| Formula | Space group | Theory | Optical dielectric constant (real part, 633 nm) | Dielectric loss factor ε″ at 633 nm wavelength |
|---|---|---|---|---|
| Sc5RuAl2 | Pbam | DFT (r2SCAN) | -1.2 | 19 |
| La2CuZn3 | Fmmm | DFT (r2SCAN) | -10 | 14 |
| tetragonal Fe<sub>3</sub>Co<sub>5</sub> | P4/mmm | DFT (r2SCAN) | -1.9 | 17 |
| rhombohedral Rh<sub>2</sub>Te<sub>3</sub> | R-3c | DFT (r2SCAN) | 12 | 19 |